With r2SCAN on r2SCAN+rVV10 geometries, we obtain for a slab model of the orthorhombic Pca21 ZrO₂ (111) surface (free-standing, 5 cation layers) (polar axis c, with 1 × (NH2⁻ added on the positive face and H⁺ added on the negative face) per 46 Å² cell) (remark: not checked against measurements) a surface energy (mean of both faces, relative to the crystal and free NH3 at 0 K) of 1.05 J/m2, an energy relative to the bulk monoclinic (P21/c) phase and free NH3 at 0 K of 349.9 meV per cation, an energy of the crystal that it was cut from relative to the bulk monoclinic (P21/c) phase of 50.0 meV per cation and an energy change from the bare film (per pair of charges put on the faces, taking up NH3, negative if favorable) of -1.705 eV.
With r2SCAN+rVV10, we obtain for a slab model of the orthorhombic Pca21 HfO₂ (010) surface (free-standing, 6 cation layers) (polar axis c, with 1 HF taken up on each face per 26 Å² cell) (remark: not checked against measurements) a surface energy (mean of both faces, relative to the crystal and free HF at 0 K) of 0.75 J/m2, an energy relative to the bulk monoclinic (P21/c) phase and free HF at 0 K of 249.8 meV per cation, an energy of the crystal that it was cut from relative to the bulk monoclinic (P21/c) phase of 44.8 meV per cation and an energy change from the bare film (per HF taken up, negative if favorable) of -2.598 eV.
With one-shot HSE06 on r2SCAN+rVV10 orbitals and geometries, we obtain for a substrate-free Hf₀.₅Zr₀.₅O₂ film 6 cation layers thick, cut parallel to the (001) plane of the monoclinic P21/c crystal (Hf and Zr in alternate planes, with 1 × (O replaced by 2 Cl) on each face per 27 Å² cell) (remark: not checked against measurements) a surface energy (mean of both faces, relative to the crystal and free HCl and H2O at 0 K) of 0.69 J/m2, an energy relative to the bulk monoclinic (P21/c) phase and free HCl and H2O at 0 K of 191.8 meV per cation, an energy of the crystal that it was cut from relative to the bulk monoclinic (P21/c) phase of 0.1 meV per cation, an energy change from the bare film (per O replaced by 2 Cl, taking up HCl and giving off H2O, negative if favorable) of -1.412 eV and a change in ionisation energy from the bare film (from the bulk band edge, mean of both faces) of 0.72 eV.
With one-shot HSE06 on r2SCAN+rVV10 orbitals and geometries, we obtain for a freestanding (100)-oriented brookite (Pbca) TiO₂ film 6 cation layers thick (indexed on a 9.2 × 5.4 × 5.1 Å cell, with 3 HF taken up on each face per 28 Å² cell) (remark: not checked against measurements) a surface energy (mean of both faces, relative to the crystal and free HF at 0 K) of -1.02 J/m2 and an energy change from the bare film (per HF taken up, negative if favorable) of -1.158 eV.
With optB88-vdW//rev-vdW-DF2, we obtain for the hexagonal WAl₅ (10-10) surface (No. 182) (outer planes as cut: Al3W/Al4/Al3W/Al2 at depths of 0.0/1.4/2.9/4.2 Å) (remark: not checked against measurements) a surface energy of 1.98 J/m2.